{"compound": "melt-quenched amorphous InGaZnO4 (quench rate 270 K/ps)", "system": "H atom (neighbours Zn at 1.71 Å (which has 3 O), In at 1.94 Å (5 O); nearest O at 2.67 and 2.74 Å) at interstitial H (charge -1; as H on metal; nearest metals Zn at 1.7 Å, In at 1.9 Å, Ga at 2.9 Å, In at 3.1 Å and Ga at 3.5 Å)", "method": "HSE06 on r2SCAN geometries", "remark": "such values missed their lab check, which had only other elements; a learned potential made the glass; usually not the lowest form at this charge; includes a lasting rearrangement of the glass", "²H quadrupole coupling constant C_Q [MHz]": 0.051, "electric field gradient asymmetry parameter": 0.47}
{"compound": "amorphous In-Ga-Zn oxide (In:Ga:Zn = 3:2:1)", "system": "H atom (neighbours Ga at 1.61 Å (which has 3 O), Zn at 2.19 Å (4 O); nearest O at 2.76 and 2.78 Å) at an O vacancy holding two H (charge +2; as one H on metal and a hydroxyl; the missing O was bonded to 2 In, 1 Ga and 1 Zn; nearest metals Ga at 1.9 Å, Zn at 2.4 Å, In at 2.7 Å, In at 3.0 Å and In at 3.7 Å)", "method": "r²SCAN", "remark": "such values missed their lab check, which had only other elements; a learned potential made the glass", "²H quadrupole coupling constant C_Q [MHz]": 0.066, "electric field gradient asymmetry parameter": 0.09}
{"compound": "a-InGaZnO (In:Ga:Zn = 10:1:1)", "system": "H atom (neighbours In at 1.76 Å (which has 4 O), In at 2.13 Å (5 O); nearest O at 2.84 and 2.86 Å) at interstitial H (charge -1; as H on metal; nearest metals In at 1.8 Å, In at 2.1 Å, Ga at 2.9 Å, In at 3.6 Å and In at 3.7 Å)", "method": "LAK on r2SCAN geometries", "remark": "such values missed their lab check, which had only other elements; a learned potential made the glass; usually not the lowest form at this charge", "²H quadrupole coupling constant C_Q [MHz]": 0.058, "electric field gradient asymmetry parameter": 0.35}
{"compound": "amorphous indium-gallium oxide (3:1 In:Ga)", "system": "H atom (neighbours Ga at 1.54 Å (which has 3 O), In at 1.94 Å (5 O); nearest O at 2.50 and 2.62 Å; H at 2.02 Å) at an O vacancy holding two H (charge 0; as two H on metals; the missing O was bonded to 1 In and 2 Ga; nearest metals Ga at 1.9 Å, Ga at 2.0 Å, In at 2.3 Å, In at 3.2 Å and Ga at 3.2 Å)", "method": "HSE06 on r2SCAN geometries", "remark": "such values missed their lab check, which had only other elements; a learned potential made the glass", "²H quadrupole coupling constant C_Q [MHz]": 0.108, "electric field gradient asymmetry parameter": 0.08}
{"compound": "a-InGaZnO (In:Ga:Zn = 1:4:1)", "system": "H atom (neighbours Ga at 1.70 Å (which has 3 O), Ga at 1.70 Å (3 O); nearest O at 2.69 and 2.73 Å) at an O vacancy holding one H (charge +1; as H on metal; the missing O was bonded to 1 In and 2 Ga; nearest metals Ga at 1.7 Å, Ga at 1.9 Å, In at 2.2 Å, Ga at 3.4 Å and In at 3.4 Å)", "method": "LAK on r2SCAN geometries", "remark": "such values missed their lab check, which had only other elements; a learned potential made the glass", "²H quadrupole coupling constant C_Q [MHz]": 0.079, "electric field gradient asymmetry parameter": 0.19}
{"compound": "a-InGaZnO (In:Ga:Zn = 2:2:1)", "system": "H atom (of a hydroxyl; nearest O at 0.981 and 2.03 Å; its O has Zn at 2.01 Å (which has 4 O), In at 2.14 Å (6 O), In at 2.54 Å (6 O)) at interstitial H (charge -1; as a hydroxyl; nearest metals Zn at 2.5 Å, In at 2.7 Å, Zn at 2.7 Å, In at 3.0 Å and Ga at 3.1 Å)", "method": "r²SCAN", "remark": "such values missed their lab check, which had only other elements; a learned potential made the glass; metals trap two of the electrons, and in HSE06 such forms are almost never as stable as charge +1", "²H quadrupole coupling constant C_Q [MHz]": 0.248, "electric field gradient asymmetry parameter": 0.04}
{"compound": "amorphous In-Ga oxide (In:Ga = 1:5)", "system": "H atom (of a hydroxyl; nearest O at 0.973 and 2.01 Å; its O has Ga at 1.98 Å (which has 5 O), Ga at 2.24 Å (5 O), In at 2.27 Å (6 O)) at interstitial H (charge -1; as a hydroxyl; nearest metals Ga at 2.5 Å, In at 2.5 Å, Ga at 2.5 Å, Ga at 2.8 Å and In at 2.9 Å)", "method": "r²SCAN", "remark": "such values missed their lab check, which had only other elements; a learned potential made the glass; metals trap two of the electrons, and in HSE06 such forms are almost never as stable as charge +1", "²H quadrupole coupling constant C_Q [MHz]": 0.267, "electric field gradient asymmetry parameter": 0.04}
{"compound": "amorphous In-Ga-Zn oxide (In:Ga:Zn = 2:1:3)", "system": "H atom (of a hydroxyl; nearest O at 0.980 and 2.00 Å; its O has In at 2.11 Å (which has 5 O), In at 2.25 Å (6 O)) at interstitial H (charge -1; as a hydroxyl; nearest metals In at 2.5 Å, Zn at 2.7 Å, In at 2.8 Å, In at 2.8 Å and In at 3.1 Å)", "method": "r²SCAN", "remark": "such values missed their lab check, which had only other elements; a learned potential made the glass; it may ionize in a larger cell; metals trap two of the electrons, and in HSE06 such forms are almost never as stable as charge +1; includes a lasting rearrangement of the glass", "²H quadrupole coupling constant C_Q [MHz]": 0.254, "electric field gradient asymmetry parameter": 0.02}
{"compound": "a-InGaZnO (In:Ga:Zn = 1:1:4)", "system": "H atom (neighbours Ga at 1.74 Å (which has 4 O), Zn at 1.77 Å (3 O); nearest O at 2.52 and 2.77 Å) at an O vacancy holding one H (charge +1; as H on metal; the missing O was bonded to 1 In, 1 Ga and 2 Zn; nearest metals Ga at 1.9 Å, Zn at 2.0 Å, In at 2.5 Å, Zn at 2.6 Å and Zn at 3.3 Å)", "method": "r²SCAN", "remark": "such values missed their lab check, which had only other elements; a learned potential made the glass", "²H quadrupole coupling constant C_Q [MHz]": 0.045, "electric field gradient asymmetry parameter": 0.67}
{"compound": "amorphous indium-gallium oxide (1:1 In:Ga)", "system": "H atom (of a hydroxyl; nearest O at 0.992 and 1.68 Å; its O has Ga at 1.85 Å (which has 4 O), In at 2.14 Å (3 O)) at interstitial H (charge -1; as a hydroxyl; nearest metals Ga at 2.3 Å, In at 2.5 Å, In at 2.8 Å, In at 3.1 Å and In at 3.4 Å)", "method": "HSE06 on r2SCAN geometries", "remark": "such values missed their lab check, which had only other elements; a learned potential made the glass; metals trap two of the electrons, and in HSE06 such forms are almost never as stable as charge +1; includes a lasting rearrangement of the glass", "²H quadrupole coupling constant C_Q [MHz]": 0.208, "electric field gradient asymmetry parameter": 0.15}
{"compound": "amorphous form of Ga2O3", "system": "H atom (neighbours Ga at 1.53 Å (which has 3 O); nearest O at 2.62 and 2.64 Å) at interstitial H (charge -1; as H on metal; nearest metals Ga at 1.5 Å, Ga at 3.0 Å, Ga at 3.1 Å, Ga at 3.1 Å and Ga at 3.2 Å)", "method": "r²SCAN", "remark": "such values missed their lab check, which had only other elements; a learned potential made the glass; usually not the lowest form at this charge", "²H quadrupole coupling constant C_Q [MHz]": 0.083, "electric field gradient asymmetry parameter": 0.05}
{"compound": "amorphous indium-gallium oxide (1:2 In:Ga)", "system": "H atom (neighbours Ga at 1.59 Å (which has 3 O); nearest O at 2.56 and 2.68 Å) at an O vacancy holding one H (charge +1; as H on metal; the missing O was bonded to 1 In and 2 Ga; nearest metals Ga at 1.9 Å, Ga at 2.0 Å, In at 2.3 Å, In at 3.3 Å and Ga at 3.5 Å)", "method": "LAK on r2SCAN geometries", "remark": "such values missed their lab check, which had only other elements; a learned potential made the glass", "²H quadrupole coupling constant C_Q [MHz]": 0.069, "electric field gradient asymmetry parameter": 0.12}
{"compound": "amorphous indium-zinc oxide (1:3 In:Zn)", "system": "H atom (neighbours Zn at 1.64 Å (which has 3 O), Zn at 1.65 Å (3 O); nearest O at 2.65 and 2.74 Å; H at 2.18 Å) at an O vacancy holding two H (charge 0; as two H on metals; the missing O was bonded to 1 In and 3 Zn; nearest metals Zn at 2.1 Å, Zn at 2.1 Å, Zn at 2.3 Å, In at 2.3 Å and Zn at 3.2 Å)", "method": "HSE06 on r2SCAN geometries", "remark": "such values missed their lab check, which had only other elements; a learned potential made the glass", "²H quadrupole coupling constant C_Q [MHz]": 0.077, "electric field gradient asymmetry parameter": 0.36}
{"compound": "amorphous In-Ga-Zn oxide (In:Ga:Zn = 2:1:1)", "system": "H atom (neighbours In at 1.82 Å (which has 5 O), In at 2.07 Å (4 O); nearest O at 2.61 and 2.68 Å) at an O vacancy holding one H (charge -1; as H on metal; the missing O was bonded to 3 In and 1 Ga; nearest metals In at 1.8 Å, In at 2.4 Å, Ga at 2.6 Å, In at 3.5 Å and In at 3.6 Å)", "method": "LAK on r2SCAN geometries", "remark": "such values missed their lab check, which had only other elements; a learned potential made the glass; it may ionize in a larger cell; metals trap two of the electrons, and in HSE06 such forms are almost never as stable as charge +1; includes a lasting rearrangement of the glass", "²H quadrupole coupling constant C_Q [MHz]": 0.044, "electric field gradient asymmetry parameter": 0.56}
{"compound": "amorphous In-Ga-Zn oxide (In:Ga:Zn = 3:1:2)", "system": "H atom (neighbours In at 1.98 Å (which has 4 O), In at 2.08 Å (5 O); nearest O at 2.53 and 2.58 Å) at an O vacancy holding one H (charge -1; as H on metal; the missing O was bonded to 3 In and 1 Zn; nearest metals In at 1.7 Å, In at 2.1 Å, In at 2.5 Å, In at 2.7 Å and Zn at 3.7 Å)", "method": "HSE06 on r2SCAN geometries", "remark": "such values missed their lab check, which had only other elements; a learned potential made the glass; it may ionize in a larger cell; metals trap two of the electrons, and in HSE06 such forms are almost never as stable as charge +1", "²H quadrupole coupling constant C_Q [MHz]": 0.038, "electric field gradient asymmetry parameter": 0.11}
{"compound": "a-InGaZnO (In:Ga:Zn = 3:1:1)", "system": "H atom (of a hydroxyl; nearest O at 0.968 and 2.37 Å; its O has In at 2.14 Å (which has 6 O), In at 2.17 Å (6 O)) at interstitial H (charge -1; as a hydroxyl; nearest metals In at 2.7 Å, In at 2.8 Å, In at 2.9 Å, Ga at 2.9 Å and Zn at 3.1 Å)", "method": "r²SCAN", "remark": "such values missed their lab check, which had only other elements; a learned potential made the glass; it may ionize in a larger cell; metals trap two of the electrons, and in HSE06 such forms are almost never as stable as charge +1; includes a lasting rearrangement of the glass", "²H quadrupole coupling constant C_Q [MHz]": 0.294, "electric field gradient asymmetry parameter": 0.04}
{"compound": "a-InGaZnO (In:Ga:Zn = 1:3:2)", "system": "H atom (neighbours Ga at 1.53 Å (which has 3 O); nearest O at 2.53 and 2.70 Å) at an O vacancy holding one H (charge -1; as H on metal; the missing O was bonded to 3 Ga; nearest metals Ga at 1.6 Å, Ga at 1.8 Å, Ga at 2.1 Å, Ga at 3.4 Å and Ga at 3.6 Å)", "method": "r²SCAN", "remark": "such values missed their lab check, which had only other elements; a learned potential made the glass; metals trap two of the electrons, and in HSE06 such forms are almost never as stable as charge +1", "²H quadrupole coupling constant C_Q [MHz]": 0.084, "electric field gradient asymmetry parameter": 0.02}
{"compound": "amorphous In-Ga-Zn oxide (In:Ga:Zn = 2:3:1)", "system": "H atom (neighbours Ga at 1.62 Å (which has 3 O), In at 2.08 Å (5 O); nearest O at 2.61 and 2.65 Å) at an O vacancy holding one H (charge -1; as H on metal; the missing O was bonded to 2 In, 1 Ga and 1 Zn; nearest metals In at 1.5 Å, In at 1.8 Å, In at 2.6 Å, In at 2.8 Å and Ga at 3.4 Å)", "method": "r²SCAN", "remark": "such values missed their lab check, which had only other elements; a learned potential made the glass; metals trap two of the electrons, and in HSE06 such forms are almost never as stable as charge +1", "²H quadrupole coupling constant C_Q [MHz]": 0.078, "electric field gradient asymmetry parameter": 0.10}
{"compound": "amorphous indium-zinc oxide (5:1 In:Zn)", "system": "H atom (of a hydroxyl; nearest O at 0.987 and 1.83 Å; its O has In at 2.25 Å (which has 6 O), In at 2.25 Å (6 O), In at 2.45 Å (5 O)) at an O vacancy holding two H (charge +2; as one H on metal and a hydroxyl; the missing O was bonded to 3 In; nearest metals In at 2.1 Å, In at 2.1 Å, In at 2.3 Å, In at 3.4 Å and In at 3.6 Å)", "method": "HSE06 on r2SCAN geometries", "remark": "such values missed their lab check, which had only other elements; a learned potential made the glass; includes a lasting rearrangement of the glass", "²H quadrupole coupling constant C_Q [MHz]": 0.233, "electric field gradient asymmetry parameter": 0.08}
{"compound": "amorphous gallium-zinc oxide (1:2 Ga:Zn)", "system": "H atom (of a hydroxyl; nearest O at 1.008 and 1.64 Å; its O has Ga at 1.89 Å (which has 4 O), Ga at 2.05 Å (5 O)) at interstitial H (charge -1; as a hydroxyl; nearest metals Ga at 2.3 Å, Ga at 2.5 Å, Ga at 2.6 Å, Zn at 3.1 Å and Zn at 3.1 Å)", "method": "LAK on r2SCAN geometries", "remark": "such values missed their lab check, which had only other elements; a learned potential made the glass; metals trap two of the electrons, and in HSE06 such forms are almost never as stable as charge +1", "²H quadrupole coupling constant C_Q [MHz]": 0.175, "electric field gradient asymmetry parameter": 0.10}
{"compound": "a-InGaZnO (In:Ga:Zn = 4:1:1)", "system": "H atom (of a hydroxyl; nearest O at 0.974 and 1.97 Å; its O has Zn at 1.92 Å (which has 5 O), In at 2.26 Å (5 O)) at interstitial H (charge -1; as a hydroxyl; nearest metals Zn at 2.5 Å, In at 2.8 Å, In at 2.8 Å, Ga at 3.0 Å and Ga at 3.1 Å)", "method": "r²SCAN", "remark": "such values missed their lab check, which had only other elements; a learned potential made the glass; it may ionize in a larger cell; metals trap two of the electrons, and in HSE06 such forms are almost never as stable as charge +1", "²H quadrupole coupling constant C_Q [MHz]": 0.269, "electric field gradient asymmetry parameter": 0.04}
{"compound": "amorphous form of In2O3", "system": "H atom (of a hydroxyl; nearest O at 0.992 and 1.81 Å; its O has In at 2.19 Å (which has 5 O), In at 2.34 Å (6 O), In at 2.37 Å (6 O)) at interstitial H (charge -1; as a hydroxyl; nearest metals In at 2.6 Å, In at 2.7 Å, In at 3.0 Å, In at 3.2 Å and In at 3.2 Å)", "method": "HSE06 on r2SCAN geometries", "remark": "such values missed their lab check, which had only other elements; a learned potential made the glass; it may ionize in a larger cell; metals trap two of the electrons, and in HSE06 such forms are almost never as stable as charge +1; includes a lasting rearrangement of the glass", "²H quadrupole coupling constant C_Q [MHz]": 0.218, "electric field gradient asymmetry parameter": 0.08}
{"compound": "a-InGaZnO (In:Ga:Zn = 1:2:1)", "system": "H atom (of a hydroxyl; nearest O at 1.025 and 1.43 Å; its O has Ga at 1.81 Å (which has 4 O), In at 2.09 Å (5 O)) at an O vacancy holding two H (charge +2; as one H on metal and a hydroxyl; the missing O was bonded to 1 Ga and 3 Zn; nearest metals Zn at 1.8 Å, Zn at 1.9 Å, Zn at 2.1 Å, Ga at 2.4 Å and In at 3.4 Å)", "method": "r²SCAN", "remark": "such values missed their lab check, which had only other elements; a learned potential made the glass", "²H quadrupole coupling constant C_Q [MHz]": 0.137, "electric field gradient asymmetry parameter": 0.15}
{"compound": "a-InGaZnO (In:Ga:Zn = 4:2:3)", "system": "H atom (neighbours In at 1.80 Å (which has 5 O), In at 2.25 Å (5 O); nearest O at 2.46 and 2.77 Å) at an O vacancy holding two H (charge +2; as one H on metal and a hydroxyl; the missing O was bonded to 3 In; nearest metals In at 2.1 Å, In at 2.5 Å, Zn at 2.8 Å, In at 2.9 Å and Zn at 3.4 Å)", "method": "r²SCAN", "remark": "such values missed their lab check, which had only other elements; a learned potential made the glass", "²H quadrupole coupling constant C_Q [MHz]": 0.055, "electric field gradient asymmetry parameter": 0.12}